compound & symmetry & case & theory & surface energy σ [J m⁻²] \\
\hline
rhombohedral Pb$_{2}$CdSnTe$_{4}$ & R3m & (11$\bar{2}$0) slab, 11.2 Å film & DFT-PBEsol & 0.37 \\